* the reaction chd* → cyclo[CH2CHCHCHCHCH]* + H* on Ni(111), chd: 1,3-cyclohexadiene: rev-vdW-DF2 (remark: this method missed its lab check) activation energy from the adsorbed reactant 0.15 eV, TS energy vs. gas-phase reactant -1.65 eV
* AlN(10-10) with 1 ML of NH2 on Al and 1 ML of H on N (1 ML = one per top-layer atom of that element), N atom (in C6H18HfN3; bonded to 2 C and Hf; one of 3 alike) of the adsorbed product of the step N-H* + Hf(NMe2)4 → N-Hf(NMe2)3* + HNMe2, coverage 1.08 per nm²: r²SCAN+rVV10 (remark: the product may have lower forms) smallest bond length d(N–C) 1.45 Å, largest bonded N–C distance 1.46 Å, bond distance R(N–Hf) 2.12 Å, height above the topmost non-hydrogen atom of the adsorbate-free surface 2.0 Å
* ZrBr4 in solid form, molecular crystal, space group Pa-3, 8 formula units per primitive cell, hypothetical packing copied from the Ti analogue: rev-vdW-DF2 (remark: the real compound may be bridged, and far less volatile) density ρ 3.656 g/cc, lattice constant 11.428 Å, wavenumber of the softest optical mode at Γ 24 1/cm
* alpha-Al2O3 in #167, C_i, in the lowest form on its migration path: r2SCAN (remark: not checked against measurements) relaxation volume of the defect with charge -2, electron chemical potential at the VBM 15.1 Å3, V_rel (q = -2, EF = CBM) -0.8 Å3